Computed values

| formula | space group | case | theory | remark | result | experimental value |
|---|---|---|---|---|---|---|
| Sc4In2O9 | P-3c1 | - | DD-RSH-CAM with spin-orbit coupling | - | computed excess of the least direct gap over the band gap by DD-RSH-CAM 0.00 eV | - |
| ordered In0.5Al0.5Sb | P-4m2 | - | r2SCAN+rVV10 | - | net moment 0.00 μB/atom | - |
| 1T-ZrS2 | - | - | PBEsol, with the gap widened to HSE06's | - | electronic permittivity with the gap widened to HSE06's 8.2; static permittivity with the gap widened to HSE06's 37.3 | - |
| Ti2Ta2C3 | C2/m | - | DFT (r2SCAN) | - | energy of formation -0.85 eV/atom | - |
| γ-TaON | - | - | DFT (r2SCAN) | - | lattice thermal conductivity along a at 300 K by the Boltzmann equation in r2SCAN 6.73 W/(m K); lattice thermal conductivity along b at 300 K by the Boltzmann equation in r2SCAN 12.30 W/(m K); lattice thermal conductivity along c at 300 K by the Boltzmann equation in r2SCAN 6.79 W/(m K); free path beyond which half of the heat is carried at 300 K by the Boltzmann equation in r2SCAN 44.6 nm; mean lattice thermal conductivity with one isotope of each element at 300 K by the Boltzmann equation in r2SCAN 8.63 W/(m K); share of the heat-carrying phonons' scattering that is by four-phonon collisions at 300 K by the Boltzmann equation in r2SCAN 7.0 % | - |
| Gd3InO6 | R-3 | - | Boltzmann equation in r2SCAN | without scattering by spins | ratio of the best direction's lattice thermal conductivity to the worst's at 300 K by the Boltzmann equation in r2SCAN 1.15; lattice thermal conductivity in its worst direction at 300 K by the Boltzmann equation in r2SCAN 9.69 W/(m K); mean lattice thermal conductivity at 300 K by the Boltzmann equation in r2SCAN 10.64 W/(m K); mean lattice thermal conductivity in r2SCAN at 300 K in grains of 20 nm 2.98 W/(m K) | - |
| Si7C | P-43m | - | hybrid DFT (HSE06) | - | computed least direct gap 0.56 eV; density 2.52 g/cm³; energy above competing phases 265 meV/atom | - |
| vacancy-ordered double perovskite Cs2TeCl6 | Fm-3m | - | hybrid DFT (HSE06) | - | computed least direct gap 3.59 eV | - |
| CaSe2 | I4/mcm | - | DFT (r2SCAN) | - | density 4.46 g/cm³; cohesive energy 3.87 eV/atom | - |
| ordered Hg0.5Cd0.5Se0.5S0.5 | R3m | temperature: 300, mass of: Hg, mass: 112.4 | Boltzmann equation in the hybrid HSE06, with Hg's mass set to 112.4 | - | share of the lattice thermal conductivity that is tunnelling between modes at 300 K by the Boltzmann equation in HSE06, with one element's mass changed 2.96 %; share of the heat-carrying phonons' scattering that is by four-phonon collisions at 300 K by the Boltzmann equation in HSE06, with one element's mass changed 40.9 %; free path beyond which half of the heat is carried at 300 K by the Boltzmann equation in HSE06, with one element's mass changed 49.4 nm; lattice thermal conductivity along a at 300 K by the Boltzmann equation in HSE06, with one element's mass changed 2.82 W/(m K); lattice thermal conductivity along b at 300 K by the Boltzmann equation in HSE06, with one element's mass changed 2.82 W/(m K); lattice thermal conductivity along c at 300 K by the Boltzmann equation in HSE06, with one element's mass changed 2.56 W/(m K) | - |
| SrZnO2 | Pnma | - | HSE06 with spin-orbit coupling where it matters, at 300 K | - | density-of-states mass of the electrons in HSE06 0.35 mₑ | - |
| LuCuS2 | P3m1 | - | DD-r2SCANH with spin-orbit coupling | - | excess of the least direct gap over the band gap by DD-r2SCANH 0.73 eV | - |
| inverse spinel NiFe2O4 | Imma | gap: HSE06, wavelength: 589, thickness: 500 | r2SCAN+U with independent particles and HSE06's gap | - | spread of the onset of absorption between polarisations 0.06 eV; absorption coefficient at 589 nm 0.00 per μm; limiting solar efficiency of a film 500 nm thick 2.5 %; electronic permittivity by independent particles 5.10; Abbe number 11.9 | NiFe2O4 (spinel, Fd-3m): electronic permittivity = 7 (at 5000 nm, real part at about 5 um, above lattice modes, infrared optical constants) |
| hematite (Fe2O3) | - | - | r2SCAN+U | - | density 5.23 g/cm³; energy above competing phases -110 meV/atom | density = 5100 kg/m³, or 5.1 g/cm³ (hematite) |
| Sc2Sn2O7 | C2/m | - | DFT (r2SCAN) | - | shear modulus 42 GPa; Young's modulus 114 GPa | - |
| Cs2AgYBr6 | I4/m | - | hybrid DFT (HSE06) | - | computed band gap 4.56 eV | - |